Q: What does r²SCAN+rVV10//rev-vdW-DF2 give for the reaction Ni(iPr-dad)2* → Ni(iPr-dad)* + iPr-dad* on Al/Ni-terminated NiAl(110) precovered with 4.9 C2H5 per nm² (1.64 nm² cell, iPr-dad: 1,4-diisopropyl-1,4-diazabutadiene) (remark: the same calculation in rev-vdW-DF2 missed its lab check on clean surfaces' barriers; a lower path may have been missed)?
A: The transition-state energy relative to the adsorbed reactant is 2.50 eV and the E_TS relative to the gas-phase reactant is 1.72 eV.

Task: estimate the r²SCAN+rVV10//rev-vdW-DF2 result for the reaction Al(acac)Cl* → Al(acac)* + Cl* on Al/Cu-terminated η2-CuAl(001) (axes b < c < a) (acac: acetylacetonate) (remark: the same calculation in rev-vdW-DF2 missed its lab check).
Answer: transition-state energy relative to the adsorbed reactant 0.89 eV

Task: estimate the RPBE//rev-vdW-DF2 result for the reaction Ir(EtCp)(chd)* → Ir(cyclo[CH2CHCHCHCHCH])(EtCp)* + H* on Ir(211) precovered with 1.6 (EtCp) per nm² (1.82 nm² cell, chd: 1,3-cyclohexadiene) (remark: an adsorbate's ring lies on the surface, and has nearly left its metal; the reactant is unbound in this method, so this means little).
Answer: transition-state energy relative to the adsorbed reactant 0.59 eV

Task: estimate the rev-vdW-DF2 result for the reaction CH* → C* + H* on Ni-terminated δ-Ni2Si(100) (axes b < a < c) precovered with 13.4 Si per nm² (in-plane cell area 1.05 nm²) (remark: this method missed its lab check on clean surfaces' barriers).
Answer: transition-state energy relative to the adsorbed reactant 1.90 eV and E_TS(covered) − E_TS(clean), both relative to the gas phase -0.07 eV

Task: estimate the r²SCAN+rVV10//rev-vdW-DF2 result for the decomposition of adsorbed Al(acac)(CH₃)₂ to adsorbed Al(CH₃)₂ and an adsorbed acetylacetonate ligand on the Al/Ru-terminated (110) surface of RuAl (acac: acetylacetonate) (remark: the same calculation in rev-vdW-DF2 missed its lab check; the slab's lower magnetic state isn't used).
Answer: transition-state energy relative to the adsorbed reactant 1.31 eV and E_TS relative to the gas-phase reactant -1.37 eV

Q: What does RPBE//rev-vdW-DF2 give for the reaction H2* → 2 H* on Al/Rh-terminated RhAl(110) precovered with 15.8 Al per nm² (in-plane cell area 1.01 nm²) (remark: the surface itself rearranges)?
A: The transition-state energy relative to the adsorbed reactant is 0.99 eV, the reverse barrier height, E_b,rev, from products at infinite separation on the surface is 1.16 eV and the E_TS relative to the gas-phase reactant is 1.01 eV.

Task: estimate the r²SCAN+rVV10//rev-vdW-DF2 result for *NHN → *N₂ + *H over Rh(100) (remark: the same calculation in rev-vdW-DF2 missed its lab check).
Answer: transition-state energy relative to the adsorbed reactant 0.84 eV

Q: What does r²SCAN+rVV10//rev-vdW-DF2 give for the reaction Cu(iPr-amd)* → Cu* + iPr-amd* on Al/Cu-terminated θ-CuAl2(101) (iPr-amd: N,N'-diisopropylacetamidinate) (remark: the same calculation in rev-vdW-DF2 missed its lab check; the saddle has no imaginary mode on a rigid slab)?
A: The transition-state energy relative to the adsorbed reactant is 0.61 eV and the E_TS relative to the gas-phase reactant is -4.52 eV.

Q: What does rev-vdW-DF2 give for the reaction SiI2* → SiI* + I* on Si-terminated hexagonal MoSi2(10-11) (remark: this method missed its lab check; the surface itself rearranges)?
A: The transition-state energy relative to the adsorbed reactant is 0.06 eV.

Q: What does optB88-vdW//rev-vdW-DF2 give for the reaction CNH* → CN* + H* on Si-terminated IrSi(011) (axes b < a < c) precovered with 15.3 Si per nm² (1.57 nm² cell) (remark: the same calculation in rev-vdW-DF2 missed its lab check on clean surfaces' barriers; the surface itself rearranges; an adsorbed state may be short-lived; the barrier may be far too high, as the path may not begin at the reactant's lowest pose; the layer is metastable)?
A: The transition-state energy relative to the adsorbed reactant is 1.12 eV.

Task: estimate the rev-vdW-DF2 result for the reaction Sc(Me-amd)Cp2* → Sc(Me-amd)(Cp)* + (Cp)* on Al/Sc-terminated Al3Sc(111) precovered with 15.3 Al per nm² (2.03 nm² cell, Me-amd: N,N'-dimethylacetamidinate) (remark: this method missed its lab check on clean surfaces' barriers; the surface itself rearranges; the layer rearranges into a higher form than its reference, and a lower one may exist; the path may rise further; only an estimate, as no saddle converged).
Answer: transition-state energy relative to the adsorbed reactant 0.85 eV and E_TS relative to the gas-phase reactant -0.12 eV

Q: What does RPBE//rev-vdW-DF2 give for the reaction Ni(CH2CHCH2)(Cp)* → Ni(cyclo[CCHCHCHCH])(CH2CHCH2)* + H* on Ni/Si-terminated NiSi(111) precovered with 7.8 Ni per nm² (in-plane cell area 1.16 nm²) (remark: an adsorbed state may be short-lived)?
A: The transition-state energy relative to the adsorbed reactant is 0.81 eV.

Task: estimate the rev-vdW-DF2 result for Ru(acac)3* → Ru(CH₃C(O)CHC(CH₂)O)(acac)2* + H* on Si-modified Ru(0001) (Si coverage 15.7 nm⁻²) (1.59 nm² cell, acac: acetylacetonate) (remark: this method missed its lab check on clean surfaces' barriers; the search may have missed a lower arrangement of the layer).
Answer: transition-state energy relative to the adsorbed reactant 0.76 eV, reverse barrier height, E_b,rev, from products at infinite separation on the surface 3.14 eV and E_TS relative to the gas-phase reactant -0.42 eV

Task: estimate the rev-vdW-DF2 result for the elementary step CH₃CH₂I(ad) → C₂H₅(ad) + I(ad) on acac-modified Mo(110) (ligand density 2.3 nm⁻²) (1.75 nm² cell, acac: acetylacetonate) (remark: this method missed its lab check on clean surfaces' barriers; the layer has a lower arrangement that the search missed).
Answer: transition-state energy relative to the adsorbed reactant 0.67 eV

Q: What does optB88-vdW//rev-vdW-DF2 give for the reaction Si3H8* → SiH3SiH2* + SiH3* on Si-terminated CoSi2(111) precovered with 2.7 Me-amd per nm² (1.49 nm² cell, Me-amd: N,N'-dimethylacetamidinate) (remark: the same calculation in rev-vdW-DF2 missed its lab check on clean surfaces' barriers; the layer has a lower arrangement that the search missed; the barrier may be too high, as the path starts above the reactants' lowest state; the layer rearranges into a higher form than its reference, and a lower one may exist)?
A: The transition-state energy relative to the adsorbed reactant is 1.26 eV and the E_TS relative to the gas-phase reactant is 0.57 eV.

Task: estimate the optB88-vdW//rev-vdW-DF2 result for the reaction SiH2Cl2* → SiHCl2* + H* on Si-terminated PtSi(011) (axes b < a < c) precovered with 3.8 CH2CHCH2 per nm² (in-plane cell area 1.58 nm²) (remark: the same calculation in rev-vdW-DF2 missed its lab check on clean surfaces' barriers).
Answer: transition-state energy relative to the adsorbed reactant 0.81 eV, reverse barrier height, E_b,rev, from products at infinite separation on the surface 1.60 eV and E_TS relative to the gas-phase reactant 0.24 eV

Task: estimate the rev-vdW-DF2 result for CH₂CC* → CH₂* + C2* on Al-terminated Ni₂Al₃(101̄1) (remark: this method missed its lab check).
Answer: transition-state energy relative to the adsorbed reactant 1.26 eV

Q: What does r²SCAN+rVV10//rev-vdW-DF2 give for I loss from adsorbed cyclo[CH(SiI₂)CHCHCHCH] to give adsorbed cyclo[CH(SiI)CHCHCHCH] and adsorbed I on Sc/Si-terminated ScSi(010) (axes ordered c < a < b) (remark: the same calculation in rev-vdW-DF2 missed its lab check; only an estimate, as no saddle converged)?
A: The transition-state energy relative to the adsorbed reactant is 0.17 eV.

Q: What does rev-vdW-DF2 give for the dissociation of adsorbed CH₃CH into adsorbed CH₃C and H on the Si/Ti-terminated Ti₅Si₃(0001) surface (remark: this method missed its lab check; the program warned about an electronic state)?
A: The transition-state energy relative to the adsorbed reactant is 0.47 eV.

Task: estimate the r²SCAN+rVV10//rev-vdW-DF2 result for *CH₃C(CH₂)(CH₃)NH₂ → *CH₃C(CH)(CH₃)NH₂ + *H over W(110) (remark: the same calculation in rev-vdW-DF2 missed its lab check).
Answer: transition-state energy relative to the adsorbed reactant 0.46 eV

Q: What does optB88-vdW//rev-vdW-DF2 give for the reaction Ti(CH3CH(CH3)O)4* → Ti(CH3CH(CH3)O)3(CH3C(CH3)O)* + H* on Si-terminated C54-TiSi2(111) precovered with 13.2 H per nm² (in-plane cell area 1.82 nm²) (remark: the same calculation in rev-vdW-DF2 missed its lab check on clean surfaces' barriers; the surface itself rearranges; the layer has a lower arrangement that the search missed; the layer rearranges into a higher form than its reference, and a lower one may exist; the search may have missed a lower arrangement of the layer; may include a further rebuilding of the surface)?
A: The transition-state energy relative to the adsorbed reactant is 1.81 eV.

Q: What does rev-vdW-DF2 give for SiClF₃* ⟶ SiF₃* + Cl* on the Si-terminated ZrSi₂(021) surface (c < a < b) (remark: this method missed its lab check; DFT didn't follow the whole path)?
A: The transition-state energy relative to the adsorbed reactant is 0.54 eV and the E_TS relative to the gas-phase reactant is 0.30 eV.

Q: What does rev-vdW-DF2 give for the reaction Hf(N(CH3)2)(NH2)(Cp)* → Hf(N(CH3)2)Cp(NH)* + H* on Hf/N-terminated HfN(100) (remark: this method missed its lab check; the barrier may be too low, as DFT didn't follow the whole path)?
A: The transition-state energy relative to the adsorbed reactant is 0.85 eV.

Task: estimate the optB88-vdW//rev-vdW-DF2 result for WO₂Cl₂(a) → WO₂Cl(a) + Cl(a) on Si-terminated t-WSi₂(112) predosed to a coverage of 12.1 O atoms/nm² (in-plane cell area 1.24 nm²) (remark: the same calculation in rev-vdW-DF2 missed its lab check on clean surfaces' barriers; the surface itself rearranges; the layer rearranges into a higher form than its reference, and a lower one may exist; an adsorbed state may be short-lived; it may split as it lands; the saddle has no imaginary mode on a rigid slab; may include a further rebuilding of the surface).
Answer: transition-state energy relative to the adsorbed reactant 1.11 eV

Task: estimate the RPBE//rev-vdW-DF2 result for the decomposition of HF* to F* and H* on Si-terminated HfSi(210) (b < c < a).
Answer: transition-state energy relative to the adsorbed reactant 0.06 eV and E_TS relative to the gas-phase reactant -0.30 eV

Task: estimate the RPBE//rev-vdW-DF2 result for the reaction Al(N(CH3)2)(CH3)2* → Al(CH3)2* + N(CH3)2* on Al-terminated D023-ZrAl3(110).
Answer: transition-state energy relative to the adsorbed reactant 0.90 eV and E_TS relative to the gas-phase reactant 0.11 eV

Task: estimate the rev-vdW-DF2 result for *AlF₂ → *AlF + *F over Pt(111) (remark: this method missed its lab check).
Answer: transition-state energy relative to the adsorbed reactant 1.62 eV

Q: What does optB88-vdW//rev-vdW-DF2 give for the reaction CoCp2* → Co(Cp)* + (Cp)* on Co/Si-terminated CoSi(100) precovered with 14.1 Si per nm² (in-plane cell area 1.56 nm²) (remark: the same calculation in rev-vdW-DF2 missed its lab check on clean surfaces' barriers; DFT didn't follow the whole path)?
A: The transition-state energy relative to the adsorbed reactant is 1.26 eV and the E_TS relative to the gas-phase reactant is -0.02 eV.

Task: estimate the RPBE//rev-vdW-DF2 result for the surface reaction Mo(NH)(PF₃)(ads) → MoN(PF₃)(ads) + H(ads) on the Mo/N-terminated (001) plane of β-Mo₂N.
Answer: transition-state energy relative to the adsorbed reactant 1.44 eV

Task: estimate the r²SCAN+rVV10//rev-vdW-DF2 result for the reaction Ti(CH3CH(CH3)O)* → TiO* + CH3CHCH3* on N/Ti-terminated TiN(100) (remark: the same calculation in rev-vdW-DF2 missed its lab check).
Answer: transition-state energy relative to the adsorbed reactant 0.98 eV

Q: What does rev-vdW-DF2 give for the reaction AlH(CH3)2* → AlH(CH3)* + CH3* on Al-terminated Al3Ta(110) precovered with 7.2 Br per nm² (1.4 nm² cell) (remark: this method missed its lab check on clean surfaces' barriers; the surface itself rearranges; the layer rearranges into a lower form than its reference; the layer has a lower arrangement that the search missed; counts from the reactant's rearranged layer; the top may be too high, as its layer is in a higher form than the reactant's; may include a further rebuilding of the surface)?
A: The transition-state energy relative to the adsorbed reactant is 0.61 eV.

Task: estimate the RPBE//rev-vdW-DF2 result for the reaction AlH(CH3)2* → AlH(CH3)* + CH3* on Al-terminated Al3Ti(110) precovered with 17.1 Al per nm² (1.4 nm² cell) (remark: the barrier may be too high, as the path starts above the reactants' lowest state).
Answer: transition-state energy relative to the adsorbed reactant 0.45 eV, reverse barrier height, E_b,rev, from products at infinite separation on the surface 0.33 eV and E_TS relative to the gas-phase reactant -0.19 eV